1. ZrWS4 (P-6m2): GFN1-xTB (tight binding) (remark: doubtful: it relaxed to a cell whose proportions differ from the given one's by over 8%; without LO-TO splitting) highest zone-center phonon frequency 391 cm⁻¹
2. Cu3Au-type Ni3In, +2% uniaxial strain along [110]: r²SCAN (remark: without LO-TO splitting) highest zone-center phonon frequency 255 cm⁻¹
3. Na4BaBi2 (R-3m, No. 166): vdW-DF-cx shear modulus (Hill average) 13.96 GPa, Young's modulus (Hill average) 34.26 GPa, elastic constant C11 47.19 GPa, elastic constant C12 11.45 GPa, elastic constant C13 11.08 GPa, elastic constant C33 30.69 GPa
4. Pb2Sn3HgSe6 (Cm, No. 8): HSE06 calculated smallest direct gap 0.936 eV
5. TiNi (P4/nmm): PET-OMat-S (machine-learned potential) formation energy -0.33 eV per atom [measured: TiNi (phase not stated): formation enthalpy -15.9 kcal/mol (298 K)]
6. B4NAs3 (Amm2, No. 38): r²SCAN volume 11.7 Å³ per atom
7. PNO (Cc): r²SCAN lowest optical phonon at the zone centre (negative if imaginary) 223.3 cm⁻¹
8. La2Ag4ZnIn3 (Amm2, No. 38): PBEsol formation energy -0.29 eV per atom
9. ZrIn2Ga (I4/mmm, No. 139), at 0.5 GPa: PBEsol volume 20.0 Å³ per atom
10. Sr3PtO4 (I4/mmm, No. 139): RS-DDH calculated smallest direct gap 4.262 eV
11. rhombohedral KNbO3 (R3m): PBEsol lowest optical phonon at the zone centre (negative if imaginary) 177.5 cm⁻¹
12. ScIn2AlN4 (Amm2, No. 38), at 8 GPa: PBE0 calculated band gap 3.24 eV
13. RhCu (Amm2, No. 38): PBEsol lowest optical phonon at the zone centre (negative if imaginary) 111.5 cm⁻¹, electron-phonon coupling constant λ 0.285, electrons' mean free path at 300 K 3.767 nm
14. Pt7Pd (Fm-3m, No. 225): EAM (force field) bulk modulus 285 GPa
15. BaPtWO6 (P312, No. 149): r2SCAN+D3(BJ) volume 15.2 Å³ per atom
16. BaCaCuIn (R3m, No. 160): HSE06 volume 36.1 Å³ per atom
17. RbCdYBr3Cl3 (P1): PBEsol static dielectric constant 7.1
18. LaInSeS (Pm): r²SCAN calculated band gap 0.48 eV
19. BaScAgTeSe2 (Cmc21, No. 36): r2SCAN+D3(BJ)-ATM mean electron effective mass 0.71 electron masses
20. Mg3HgZn4Te8 (P3m1, No. 156): PBEsol (remark: without LO-TO splitting) highest zone-center phonon frequency 286 cm⁻¹
21. Ti3Bi (P63/mmc): HSE06 volume 18.3 Å³ per atom
22. Nb2WB6 (R-3m): PBEsol bulk modulus 313 GPa
23. Ge6SiC (Pm, No. 6): PBEsol formation energy 0.30 eV per atom
24. Ta2Ru3VN6 (P-6m2, No. 187), on the lattice of Ta2Nb3VN6: HISS density of states within about 0.4 eV of the Fermi level 0.539 states/eV per atom
25. Mn2InSn (P4/mmm): rev-vdW-DF2 (remark: not the ground state) volume 17.2 Å³ per atom
26. CuAuI2 (P-4m2, No. 115): rSCAN volume 30.3 Å³ per atom
27. chalcopyrite BeSiN2 (I-42d), at 10 GPa: HLE17 calculated band gap 4.72 eV
28. BeZnO2 (I-42d, No. 122): DD-RSH-CAM calculated band gap 6.25 eV
29. Rb4SSe (P4/mmm, No. 123), +0.5% biaxial strain in the (001) plane: HSE03+SOC calculated band gap 2.49 eV
30. Sc2SbSe (P4/mmm, No. 123): MACE-MPA-0 (machine-learned potential) (remark: without LO-TO splitting) highest zone-center phonon frequency 235 cm⁻¹
31. KMg4Sb3 (R-3m, No. 166), +2% biaxial strain in the (0001) plane: r²SCAN (remark: without LO-TO splitting) highest zone-center phonon frequency 308 cm⁻¹
32. AuRhS2 (R-3m): HSE06 (remark: without LO-TO splitting) highest zone-center phonon frequency 444 cm⁻¹